With r2SCAN meta-GGA, we obtain for the (131) surface of CaSc2O4 (space group Cmcm) a surface energy of 1.28 J/m².